Calculated properties

nickel manganese telluride (Ni3MnTe8) (C2/m) / r2SCAN+rVV10 / states at Fermi level with spin-orbit coupling: 0.49 per eV per atom
Mg-Au compound Mg3Au7 (C2/m) / r2SCAN / states at Fermi level with spin-orbit coupling: 0.28 per eV per atom
ZrW3Fe8 (P3m1) / r2SCAN / states at Fermi level with spin-orbit coupling: 0.86 per eV per atom / cohesive energy with spin-orbit coupling: 5.34 eV/atom
Zr-Co-In-Sn compound Zr4Co2In3Sn2 (P2/m) / r2SCAN / states at Fermi level with spin-orbit coupling: 0.45 per eV per atom